solid Eu(C2H12B2N)3(thf) (C2H12B2N has SMILES [BH3-][N+]([BH3-])(C)C) (molecular crystal, space group Pca21, 8 formula units per primitive cell, an ordered model of a disordered crystal) was studied in rev-vdW-DF2, where its average Eu–O bond length equals 2.472 Å, its average Eu–B bond length equals 2.818 Å, its closest intermolecular H···H contact equals 1.90 Å, its closest intermolecular C···H contact equals 2.71 Å and its closest intermolecular B···H contact equals 2.88 Å.